## SiTe2 in I-42d
DFT (r2SCAN) results
density: 2.27 g/cm³
energy above competing phases: 35 meV/atom
cohesive energy: 3.14 eV/atom
measured: SiTe2 (phase not stated): density 4.39 g/cm³